Calculated properties

compound & symmetry & method & CBM effective mass [m_0] \\
\hline
monoclinic TlH2F3 & C2/c & DFT-r2SCAN & 0.79 \\
cubic BaMgGe & P213 & DFT-r2SCAN & 0.71 \\
trigonal NaPbLaBr6 & P-31c & r²SCAN+rVV10 & 6.00 \\
orthorhombic La3BiO4Cl4 & Amm2 & DFT-r2SCAN & 1.80 \\
cubic Fr2BiCuCl6 & Fm-3m & r²SCAN+rVV10 & 0.40 \\
Fr3(B12H12)At & R-3m & DFT-r2SCAN & 0.37 \\
monoclinic Tl2ScF5 & C2/c & DFT-r2SCAN & 0.61 \\
CrV2O7 & Pa-3 & r²SCAN+U & 2.50 \\